* CdHgTe2 [#115]: TPSS (remark: doubtful: it includes the strain energy of another functional's geometry) energy of mixing from CdTe and HgTe in the F-43m structure 5.036 meV/atom